{"compound": "Li₂TiO₃ (lithium metatitanate)", "space_group": "C2/c, No. 15", "method": "r2SCAN+U", "bulk modulus B [GPa]": 134}
{"compound": "FeCo₂Ni₃Pt₃", "space_group": "Pmmm, No. 47", "method": "r²SCAN", "bulk modulus B [GPa]": 223}